With HSE, we obtain for ordered Mg0.25Cd0.75Te0.5S0.25Se0.25 (Pm, no. 6) (remark: doubtful: it includes the strain energy of another functional's geometry) a ΔE_mix vs. Pm MgCd3S3Se and Pm MgCd3Te3Se of 4.336 meV atom⁻¹.